{"compound": "CuMnRhSe4 (copper manganese rhodium selenide)", "space_group": "Imma", "method": "r2SCAN + SOC", "orbital moments (spins along a, Mn) [μB]": 0.019, "orbital moments (spins along c, Mn) [μB]": 0.026}